Calculated properties

Compound & Space group & Case & Theory & Remark & Surface energy [J/m2] \\
\hline
(110)-oriented tetragonal AgIn4Mg5 surface & P4/mmm, no. 123 & 4.6 Å thick layer & r2SCAN & - & 0.7 \\
(100)-oriented orthorhombic La3Sn2Zn2 surface & Immm, no. 71 & 8.9 Å thick layer & HSE06 & doubtful: it includes the strain energy of another functional's geometry & 1.1 \\
(11-20)-oriented rhombohedral Al2Ga3N3P2 surface & R3m, no. 160 & 6.8 Å thick layer & r2SCAN+SOC & doubtful: it includes the strain energy of another functional's geometry & 0.7 \\
Nb2WSi2 & P4/mbm & (100) surface, 6.6 Å film & r2SCAN & - & 2.5 \\
Ca2ZrO4 & Pbam & (100) surface, 8.5 Å film & HISS & doubtful: it includes the strain energy of another functional's geometry & 1.6 \\
(100)-oriented tetragonal AgPrSb2 surface & P4/nmm, no. 129 & 6.5 Å thick layer & PBEsol & - & 1.1 \\
Ca2Mg3Au2Ga & Cm & (010) surface, 8.7 Å film & r2SCAN & - & 0.9 \\
In3Se & R-3m & (11-20) surface, 3.9 Å film & PET-MAD-S 1.6 (machine-learned potential) & - & 0.4 \\
CaScTaIr2 & I-4m2 & (100) surface, 8.7 Å film & PBEsol & - & 1.6 \\
Al5P2As3 & C2 & (100) surface, 13.3 Å film & BEEF-vdW & doubtful: it includes the strain energy of another functional's geometry & 1.6 \\
(110)-oriented MnP-type PW surface & Pnma, no. 62 & 7.0 Å thick layer & PBEsol & - & 2.6 \\
(001)-oriented cubic Al2CNb3 surface & P4132, no. 213 & 5.3 Å thick layer & LDA & doubtful: it includes the strain energy of another functional's geometry & 2.9 \\
(100)-oriented tetragonal CaGe2IrMn surface & I-4m2, no. 119 & 6.0 Å thick layer & PET-OMat-S (machine-learned potential) & - & 1.3 \\
(110)-oriented cubic AlTaTiW surface & F-43m, no. 216 & 4.5 Å thick layer & PET-OMat-S (machine-learned potential) & - & 2.1 \\
(001)-oriented cubic AuBiTe surface & P213, no. 198 & 10.3 Å thick layer & HSE12s & doubtful: it includes the strain energy of another functional's geometry & 0.2 \\
Co3Al2B2 & Cmmm & (100) surface, 4.4 Å film & r2SCAN & doubtful: it includes the strain energy of another functional's geometry & 2.7 \\